First-principles data

B2GP-PLYP-D3(BJ)//ωB97X-D3(BJ) gives the gas-phase dissociative ionization e⁻ + dmp → (CH3)2NCH2CHCH2 + H⁺ + 2 e⁻ (parent molecule: 3-dimethylaminopropyl radical) (remark: not checked against measurements) a thermochemical threshold energy at 0 K of 14.95 eV.

ωB97M-V//ωB97X-D3(BJ) gives the gas-phase dissociative ionization e⁻ + CoCl2(NH3) → CoCl2⁺ + NH3 + 2 e⁻ (remark: not checked against measurements) a thermochemical threshold energy at 0 K of 11.89 eV.

CCSD(T)//ωB97X-D3(BJ) gives the electron-attachment-induced cleavage of vapor-phase SnCl$_{2}$(AsH$_{3}$) into neutral SnCl(AsH$_{3}$) and the atomic chlorine anion (remark: not checked against measurements) a thermochemical threshold energy at 0 K of 0.43 eV.

r²SCAN-D4//ωB97X-D3(BJ) predicts that the gas-phase EI fragmentation pathway Mo(CO)2(NO) + e⁻ → [Mo(CO)(NO)]⁺ + CO + 2e⁻ (remark: not checked against measurements) has a thermochemical threshold energy at 0 K of 9.24 eV.

B2GP-PLYP-D3(BJ)//ωB97X-D3(BJ) predicts that the gas-phase electron-impact dissociative ionization Mg(SiH$_{3}$)$_{2}$ + e⁻ → SiH$_{3}$⁺ + Mg(SiH$_{3}$) + 2e⁻ (remark: not checked against measurements) has a thermochemical threshold energy at 0 K of 10.45 eV.

PBE0-D3(BJ)//ωB97X-D3(BJ) gives the gas-phase dissociative ionization e⁻ + GaCl2(NEtMe) → GaCl2⁺ + NEtMe + 2 e⁻ (remark: not checked against measurements) a thermochemical threshold energy at 0 K of 11.16 eV.

r²SCAN-D4//ωB97X-D3(BJ) predicts that the SnH$_{2}$Cl⁺ + Cl + 2e⁻ channel in electron ionization of gaseous SnH$_{2}$Cl$_{2}$ (remark: not checked against measurements) has a thermochemical threshold energy at 0 K of 11.79 eV.

PBE0-D3(BJ)//ωB97X-D3(BJ) gives the gas-phase dissociative ionization e⁻ + BHMe2 → BHMe⁺ + CH3 + 2 e⁻ (remark: not checked against measurements) a thermochemical threshold energy at 0 K of 11.43 eV.

ωB97M-V//ωB97X-D3(BJ) gives the gas-phase ion-pair formation e⁻ + GaMe(SiMe3) → Ga(SiMe3)⁺ + CH3⁻ + e⁻ (remark: not checked against measurements) a thermochemical threshold energy at 0 K of 8.22 eV.

B2GP-PLYP-D3(BJ)//ωB97X-D3(BJ) gives the dissociative (e,2e) reaction of gas-phase MoO$_{2}$FCl leading to neutral MoO$_{2}$F and the Cl⁺ ion (remark: not checked against measurements) a thermochemical threshold energy at 0 K of 17.27 eV.

ωB97M-V//ωB97X-D3(BJ) gives the H-loss channel forming (CF$_{3}$)$_{2}$COH⁻ in DEA to gaseous (CF$_{3}$)$_{2}$CHOH (parent molecule: hexafluoroisopropanol) (remark: not checked against measurements) a thermochemical threshold energy at 0 K of 1.94 eV.

B2GP-PLYP-D3(BJ)//ωB97X-D3(BJ) predicts that the Br⁻ + GaBr$_{2}$(CO)⁺ ion-pair channel of gas-phase GaBr$_{3}$(CO) under electron impact (remark: not checked against measurements) has a thermochemical threshold energy at 0 K of 7.64 eV.

B2GP-PLYP-D3(BJ)//ωB97X-D3(BJ) predicts that the gas-phase dissociative ionization e⁻ + SnCl2(PMe3) → SnCl2⁺ + PMe3 + 2 e⁻ (remark: not checked against measurements) has a thermochemical threshold energy at 0 K of 11.17 eV.

PBE0-D3(BJ)//ωB97X-D3(BJ) predicts that the gas-phase dissociative ionization e⁻ + W(CO)3 → W(CO)2⁺ + CO + 2 e⁻ (remark: not checked against measurements; a ground state's spin is unsure) has a thermochemical threshold energy at 0 K of 10.34 eV.

B2GP-PLYP-D3(BJ)//ωB97X-D3(BJ) predicts that the gas-phase dissociative ionization e⁻ + PMe3 → PMe2⁺ + CH3 + 2 e⁻ (remark: not checked against measurements) has a thermochemical threshold energy at 0 K of 10.93 eV.

PBE0-D3(BJ)//ωB97X-D3(BJ) predicts that the gas-phase dissociative ionization e⁻ + Rh(acac)(C4H6) → Rh(acac)⁺ + 1,3-C4H6 + 2 e⁻ (acac: acetylacetonato, ligand: butadiene) (remark: not checked against measurements) has a thermochemical threshold energy at 0 K of 9.94 eV.

r²SCAN-D4//ωB97X-D3(BJ) gives the gas-phase dissociative ionization e⁻ + WH2Cl2 → WH2Cl + Cl⁺ + 2 e⁻ (remark: not checked against measurements) a thermochemical threshold energy at 0 K of 17.59 eV.

r²SCAN-D4//ωB97X-D3(BJ) predicts that the gas-phase dissociative electron attachment e⁻ + SnMe2Br → SnMeBr + CH3⁻ (remark: not checked against measurements) has a thermochemical threshold energy at 0 K of 1.45 eV.

B2GP-PLYP-D3(BJ)//ωB97X-D3(BJ) predicts that the gas-phase dissociative ionization e⁻ + HfCl4(PMe3) → HfCl4⁺ + PMe3 + 2 e⁻ (remark: not checked against measurements) has a thermochemical threshold energy at 0 K of 12.62 eV.

ωB97M-V//ωB97X-D3(BJ) gives the gas-phase ion-pair formation e⁻ + SiCl2(AsH3) → SiCl2⁻ + AsH3⁺ + e⁻ (remark: not checked against measurements) a thermochemical threshold energy at 0 K of 8.78 eV.

ωB97M-V//ωB97X-D3(BJ) predicts that the gas-phase dissociative electron attachment e⁻ + FeCp(SiH3)(CO) → FeCp(CO)⁻ + SiH3 (remark: not checked against measurements; spin-contaminated) has a thermochemical threshold energy at 0 K of 1.48 eV.

PBE0-D3(BJ)//ωB97X-D3(BJ) predicts that the I⁻ + RuI(CO)$_{3}$⁺ ion-pair channel of gas-phase RuI$_{2}$(CO)$_{3}$ under electron impact (remark: not checked against measurements) has a thermochemical threshold energy at 0 K of 6.91 eV.

r²SCAN-D4//ωB97X-D3(BJ) predicts that the gas-phase ion-pair formation e⁻ + InMe(SMe) → In(SMe)⁺ + CH3⁻ + e⁻ (remark: not checked against measurements) has a thermochemical threshold energy at 0 K of 8.83 eV.

r²SCAN-D4//ωB97X-D3(BJ) predicts that the gas-phase ion-pair formation e⁻ + WF3Cl2 → WF2Cl2⁺ + F⁻ + e⁻ (remark: not checked against measurements) has a thermochemical threshold energy at 0 K of 9.75 eV.